Computed values

Calculations on an ordered monolayer of the phosphonic acid C10H6F17O3P (R-PO(OH)2 → RPO3H* + ½ H2, R = 1H,1H,2H,2H-perfluorodecyl) on Ni(111) (clean surface) (2.4 × 10¹⁴ molecules/cm², 1 per cell) with BEEF-vdW on rev-vdW-DF2 geometries (remark: not checked against measurements) yield a monolayer formation energy per molecule from the uncoated substrate and the vapor (negative values favorable) of -1.82 eV and a substrate work function before coating of 5.28 eV.

With rev-vdW-DF2, we obtain for an ordered monolayer of the amine C10H6F17N (R-NH2 → RNH2*, R = 1H,1H,2H,2H-perfluorodecyl) on Re(0001) (clean surface) (2.54 × 10¹⁴ molecules/cm², 1 per cell) (remark: not checked against measurements) a monolayer formation energy per molecule from the uncoated substrate and the vapor (negative values favorable) of -1.86 eV, a reaction energy per unit area relative to the uncoated surface and gas-phase molecules (negative = favorable) of -4.7 eV/nm² and a substrate work function before coating of 5.28 eV.

Calculations on an ordered monolayer of the thiol C11H24OS (R-SH → RS* + ½ H2, R = 11-hydroxyundecyl) on Ta(110) (clean surface) (3.72 × 10¹⁴ molecules/cm², 2 per cell) with r2SCAN+rVV10 on rev-vdW-DF2 geometries (remark: not checked against measurements) yield a monolayer formation energy per molecule from the uncoated substrate and the vapor (negative values favorable) of -4.09 eV and a substrate work function before coating of 5.01 eV.

Calculations on an ordered monolayer of the carboxylic acid C11H5F17O2 (R-COOH → RCOO* + H*, R = 1H,1H,2H,2H-perfluorodecyl, H* on a surface anion) on bare tetragonal SrTiO3(001), TiO2-ended (1.65 molecules per nm², 1 per cell) with optB88-vdW on rev-vdW-DF2 geometries (remark: not checked against measurements) yield a monolayer formation energy per molecule from the uncoated substrate and the vapor (negative values favorable) of -3.60 eV.

With rev-vdW-DF2, we obtain for an ordered monolayer of the carboxylic acid C8H8O2 (R-COOH → RCOO* + H*, R = benzyl, H* on a surface anion) on bare anatase TiO2(101) (5.17 molecules per nm², 2 per cell) (remark: not checked against measurements) a monolayer formation energy per molecule from the uncoated substrate and the vapor (negative values favorable) of -1.39 eV and a reaction energy per unit area relative to the uncoated surface and gas-phase molecules (negative = favorable) of -7.2 eV/nm².

With rev-vdW-DF2, we obtain for an ordered monolayer of the amine C10H6F17N (R-NH2 → RNH2*, R = 1H,1H,2H,2H-perfluorodecyl) on clean hexagonal La2O3(0001) slab (3.74 × 10¹⁴ molecules/cm², 2 per cell) (remark: not checked against measurements) a monolayer formation energy per molecule from the uncoated substrate and the vapor (negative values favorable) of -1.33 eV and a reaction energy per unit area relative to the uncoated surface and gas-phase molecules (negative = favorable) of -5.0 eV/nm².

Calculations on an ordered monolayer of the alcohol C8H18O (R-OH → RO* + H*, R = octyl, H* on a surface anion) on clean rutile SnO2(110) slab (3.11 × 10¹⁴ molecules/cm², 2 per cell) with BEEF-vdW on rev-vdW-DF2 geometries (remark: not checked against measurements; sensitive to the slab's thickness) yield a monolayer formation energy per molecule from the uncoated substrate and the vapor (negative values favorable) of -1.74 eV.

Calculations on an ordered monolayer of the phosphonic acid C6H7O3P (R-PO(OH)2 → RPO3* + H2, R = phenyl) on bare Ir(111) (5.24 molecules per nm², 2 per cell) with optB88-vdW on rev-vdW-DF2 geometries (remark: not checked against measurements; a thicker slab probably binds a little more strongly) yield a monolayer formation energy per molecule from the uncoated substrate and the vapor (negative values favorable) of -1.52 eV.

Calculations on an ordered monolayer of the amine C8H19N (R-NH2 → RNH2*, R = octyl) on Pd(111) (clean surface) (3.81 × 10¹⁴ molecules/cm², 1 per cell) with rev-vdW-DF2 (remark: not checked against measurements; r2SCAN+rVV10's magnetism here may be an artefact) yield a monolayer formation energy per molecule from the uncoated substrate and the vapor (negative values favorable) of -1.59 eV, a reaction energy per unit area relative to the uncoated surface and gas-phase molecules (negative = favorable) of -6.1 eV/nm² and a substrate work function before coating of 5.60 eV.

With optB88-vdW on rev-vdW-DF2 geometries, we obtain for an ordered monolayer of the sulfonic acid C4H10O3S (R-SO3H → RSO3* + ½ H2, R = butyl) on Al(111) (clean surface) (4.15 × 10¹⁴ molecules/cm², 2 per cell) (remark: not checked against measurements; a thicker slab binds a little more weakly) a monolayer formation energy per molecule from the uncoated substrate and the vapor (negative values favorable) of -2.72 eV.

With optB88-vdW on rev-vdW-DF2 geometries, we obtain for an ordered monolayer of the carboxylic acid C7H6O2 (R-COOH → RCOO* + ½ H2, R = phenyl) on Ti(0001) (clean surface) (3.85 × 10¹⁴ molecules/cm², 2 per cell) (remark: not checked against measurements; r2SCAN+rVV10's magnetism here may be an artefact; a carboxylate has bent over, and binds through its carbon too; without spin, though the layer may be magnetic) a monolayer formation energy per molecule from the uncoated substrate and the vapor (negative values favorable) of -5.34 eV.

Calculations on an ordered monolayer of the thiol C7H8S (R-SH → RS* + ½ H2, R = benzyl) on Ag(111) (clean surface) (3.47 × 10¹⁴ molecules/cm², 1 per cell) with optB88-vdW on rev-vdW-DF2 geometries (remark: not checked against measurements; without the metal adatoms that real thiolates bind) yield a monolayer formation energy per molecule from the uncoated substrate and the vapor (negative values favorable) of -1.16 eV.

Calculations on an ordered monolayer of the alcohol C8H18O (R-OH → RO* + H*, R = octyl, H* on a surface anion) on ZrO2(-111) (monoclinic, clean surface) (2.25 × 10¹⁴ molecules/cm², 1 per cell) with r2SCAN+rVV10 on rev-vdW-DF2 geometries (remark: not checked against measurements) yield a monolayer formation energy per molecule from the uncoated substrate and the vapor (negative values favorable) of -2.21 eV.

Calculations on an ordered monolayer of the amine C6H7N (R-NH2 → RNH2*, R = phenyl) on bare w-ZnO(10-10) (2.98 × 10¹⁴ molecules/cm², 1 per cell) with r2SCAN+rVV10 on rev-vdW-DF2 geometries (remark: not checked against measurements) yield a monolayer formation energy per molecule from the uncoated substrate and the vapor (negative values favorable) of -1.79 eV.

Calculations on an ordered monolayer of the carboxylic acid C7HF5O2 (R-COOH → RCOO* + ½ H2, R = pentafluorophenyl) on bare Co(0001) (2.72 molecules per nm², 1 per cell) with BEEF-vdW on rev-vdW-DF2 geometries (remark: not checked against measurements) yield a monolayer formation energy per molecule from the uncoated substrate and the vapor (negative values favorable) of -1.02 eV and a substrate work function before coating of 5.14 eV.

With rev-vdW-DF2, we obtain for an ordered monolayer of the amine C8H19N (R-NH2 → RNH2*, R = octyl) on bare θ-TaN(0001), ending in Ta (5.38 molecules per nm², 2 per cell) (remark: not checked against measurements; the uncoated surface has a lower, rebuilt form) a monolayer formation energy per molecule from the uncoated substrate and the vapor (negative values favorable) of -1.59 eV and a reaction energy per unit area relative to the uncoated surface and gas-phase molecules (negative = favorable) of -8.5 eV/nm².

With r2SCAN+rVV10 on rev-vdW-DF2 geometries, we obtain for an ordered monolayer of the sulfonic acid C4H10O3S (R-SO3H → RSO3* + ½ H2, R = butyl) on bare TiN(100) (3.2 molecules per nm², 2 per cell) (remark: not checked against measurements) a monolayer formation energy per molecule from the uncoated substrate and the vapor (negative values favorable) of -3.28 eV and a substrate work function before coating of 2.79 eV.

With rev-vdW-DF2, we obtain for an ordered monolayer of the amine C4H11N (R-NH2 → RNH2*, R = butyl) on bare Rh(111) (4.02 molecules per nm², 1 per cell) (remark: not checked against measurements) a monolayer formation energy per molecule from the uncoated substrate and the vapor (negative values favorable) of -1.35 eV, a reaction energy per unit area relative to the uncoated surface and gas-phase molecules (negative = favorable) of -5.4 eV/nm² and a substrate work function before coating of 5.46 eV.

Calculations on an ordered monolayer of the phosphonic acid C8H19O3P (R-PO(OH)2 → RPO3H* + ½ H2, R = octyl) on bare WC(0001), ending in W (4.55 × 10¹⁴ molecules/cm², 1 per cell) with rev-vdW-DF2 (remark: not checked against measurements) yield a monolayer formation energy per molecule from the uncoated substrate and the vapor (negative values favorable) of -3.51 eV, a reaction energy per unit area relative to the uncoated surface and gas-phase molecules (negative = favorable) of -16.0 eV/nm² and a substrate work function before coating of 5.12 eV.

Calculations on an ordered monolayer of the carboxylic acid C7H5F9O2 (R-COOH → RCOO* + H*, R = 1H,1H,2H,2H-perfluorohexyl, H* on a surface anion) on bare GaN(10-10) (3.04 molecules per nm², 1 per cell) with rev-vdW-DF2 (remark: not checked against measurements) yield a monolayer formation energy per molecule from the uncoated substrate and the vapor (negative values favorable) of -3.93 eV and a reaction energy per unit area relative to the uncoated surface and gas-phase molecules (negative = favorable) of -11.9 eV/nm².

Calculations on an ordered monolayer of the carboxylic acid C7HF5O2 (R-COOH → RCOO* + ½ H2, R = pentafluorophenyl) on W(110) (clean surface) (4.04 × 10¹⁴ molecules/cm², 2 per cell) with rev-vdW-DF2 (remark: not checked against measurements) yield a monolayer formation energy per molecule from the uncoated substrate and the vapor (negative values favorable) of -2.65 eV, a reaction energy per unit area relative to the uncoated surface and gas-phase molecules (negative = favorable) of -10.7 eV/nm² and a substrate work function before coating of 5.07 eV.

Calculations on an ordered monolayer of the aminosilane C14H16F17NSi (O-H* + R-SiMe2(NMe2) → O-SiMe2R* + HNMe2, R = 1H,1H,2H,2H-perfluorodecyl) on monoclinic HfO2(-111), hydroxylated with 2.3 singly coordinated (terminal) OH and 2.3 bridging OH per nm² (2.29 × 10¹⁴ molecules/cm², 1 per cell) with r2SCAN+rVV10 on rev-vdW-DF2 geometries (remark: not checked against measurements) yield a monolayer formation energy per molecule from the uncoated substrate and the vapor (negative values favorable) of -1.82 eV.

With optB88-vdW on rev-vdW-DF2 geometries, we obtain for an ordered monolayer of the phosphonic acid C8H19O3P (R-PO(OH)2 → RPO3H* + ½ H2, R = octyl) on Ru(10-10) (clean surface) (4.36 × 10¹⁴ molecules/cm², 1 per cell) (remark: not checked against measurements) a monolayer formation energy per molecule from the uncoated substrate and the vapor (negative values favorable) of -3.36 eV.

Calculations on an ordered monolayer of the phosphonic acid C8H19O3P (R-PO(OH)2 → RPO3H* + H*, R = octyl, H* on a surface anion) on clean rutile GeO2(110) slab (2.8 × 10¹⁴ molecules/cm², 1 per cell) with optB88-vdW on rev-vdW-DF2 geometries (remark: not checked against measurements; sensitive to the slab's thickness) yield a monolayer formation energy per molecule from the uncoated substrate and the vapor (negative values favorable) of -3.90 eV.